First-principles data

formula	space group	system	experiment	theory	result
tantalum vanadium oxide TaV3O8	Cmmm	-	-	PBEsol	density 6.268 g/cm3; mean nearest-neighbour (NN) spacing 1.933 Å; lattice constant a 6.483 Å; unit cell dimension b 6.517 Å; c-axis lattice parameter 5.791 Å; mean bond length between the Ta site and its 6 nearest neighbours 1.986 Å
tin bromide SnBr2	P-3m1	-	SnBr2 (Pnma): density 4.92 g/cm³	rev-vdW-DF2	density 4.536 g/cm3; mean nearest-neighbour (NN) spacing 3.013 Å; lattice constant a 4.322 Å; c-axis lattice parameter 6.304 Å; mean bond length between the Sn site and its 6 nearest neighbours 3.013 Å
GaIn2BBi4	P3m1	-	-	PBE	density 7.109 g/cm3; mean nearest-neighbour (NN) spacing 2.715 Å; lattice constant a 4.515 Å; c-axis lattice parameter 15.16 Å; mean bond length between the In site and its 4 nearest neighbours 2.897 Å
cubic ZnS	-	-0.8% strain applied along the [110] axis	unstrained ZnS (sphalerite, F-43m): density 4.1 g/cm³	PBE	density 4.008 g/cm3; mean nearest-neighbour (NN) spacing 2.356 Å; shortest Zn–neighbor distance in the first coordination shell 2.356 Å; longest center-to-vertex distance in the Zn coordination polyhedron 2.360 Å; average strain perpendicular to the loading direction 0.232 %